We ran r²SCAN on V3Zn2N (P4132) and found that its energy of formation is -0.65 eV per atom. We ran HSE06+D3 on ZnGaPS (R3m) and found that its energy of formation is -0.48 eV per atom. We ran r²SCAN on Ag2(NO3)Br (Pnma) and found that its energy of formation is -0.34 eV per atom. We ran r2SCAN+rVV10 on Ba2CaSb2 (P21/c) and found that its energy of formation is -1.28 eV per atom. When CdIn4P4Se (R3m) is calculated with r²SCAN, the energy of formation is -0.44 eV per atom. We ran r²SCAN on Hf2NbMn8Al (P3m1) and found that its energy of formation is -0.14 eV per atom. When ScTi2VC4 (Cmmm) is calculated with r²SCAN, the energy of formation is -0.77 eV per atom. We ran r2SCAN+rVV10 on NbV2Te6 (C2/m) and found that its energy of formation is -0.48 eV per atom. We ran r²SCAN on copper(II) tantalate (CuTa2O6) (P42/mnm) and found that its energy of formation is -2.53 eV per atom. We ran r²SCAN on BiCu3S4 (Pmn21) and found that its energy of formation is -0.29 eV per atom. When PbPo2 (I4/mcm) is calculated with r2SCAN+rVV10, the energy of formation is -0.17 eV per atom. When Bi3InTa4O16 (P2) is calculated with r2SCAN+rVV10, the energy of formation is -2.48 eV per atom.